Formula & Space group & Method & Remark & Computed VBM–CBM gap [eV] \\
\hline
SrMn2Sb2 & P-3m1 & HSE12s & not the ground state; doubtful: it relaxed to a cell whose proportions differ from the given one's by over 8% & 0.3 \\